Simulation summary

Ag3PtRh3O8 (C2/m) was studied in r2SCAN, where its CBM effective mass equals 0.68 m₀.

CrF₆Sr₂ (P4₂/mnm) was studied in r²SCAN+U, where its CBM effective mass equals 1.30 m₀.

Within r²SCAN+rVV10, C13H9FN2O4 (P21) is found to have a CBM effective mass of 7.80 m₀.

C₄H₈N₂NiO₆ (P2₁/c) was studied in r²SCAN+U+rVV10, where its CBM effective mass equals 6.30 m₀.

HoPm₃Rb₄S₈ (R-3m) was studied in r²SCAN+rVV10, where its CBM effective mass equals 0.63 m₀.

CsIrNbO₆ (Imma) was studied in r2SCAN, where its CBM effective mass equals 1.20 m₀.

Within r2SCAN, Na3Eu(PO4)2 (C2/m) is found to have a CBM effective mass of 27.00 m₀.

Within r²SCAN+rVV10, C₈H₁₂Cd₂O₁₁ (P-1) is found to have a CBM effective mass of 7.00 m₀.